cubic BaF2(111) on rhombohedral MgTiO3(0001) by r2SCAN+rVV10 with HSE06 band edges => VBO (BaF2 − MgTiO3) -2.13 eV, CBO (BaF2 − MgTiO3) 1.44 eV
Pd3P (Pnma, #62), (1 1 0) surface by r2SCAN => work function 5.0 eV
CdSe/Cd0.25Mg0.75Se heterojunction, strained to Zn0.125Cd0.875Se (001) by HSE06 + spin-orbit coupling => CBO (Cd0.25Mg0.75Se − CdSe) 0.907 eV, VBO (CdSe − Cd0.25Mg0.75Se) 0.517 eV, calculated band gap of CdSe 1.37 eV, calculated band gap of Cd0.25Mg0.75Se 2.80 eV
chalcopyrite BeGeN2 by r2SCAN => net spin moment 0.0 μB per atom